r²SCAN predicts that AgIn$_4$(100) surface (space group No. 87) (3.4 Å thick film) (remark: doubtful) has an average DOS within approximately ±0.2 eV of the Fermi level of 0.648 states/eV per atom. rev-vdW-DF2 predicts that a Sb-on-S substitution (Sb$_{S}$) (site 3 of 3) in PtS$_3$SeZr (space group No. 156) (1 out of 12) has a ΔE$_{sub}$ of 2.73 eV.